beta-Si3N4, substitutional technetium on the silicon site, Q = +2, S = 1/2, point group ~Cs
functional: hybrid DFT (HSE06)
net spin on all the N atoms: 0.26 electrons
net spin on all the Si atoms: 0.06 electrons
net spin on all the Tc atoms: 0.69 electrons